Computed values

crystal	symmetry	functional	volume [Å³ per atom]
LiVCl3	P63/mmc	PBE	28.8
CsCoTe2	P-1	r2SCAN+rVV10	35.7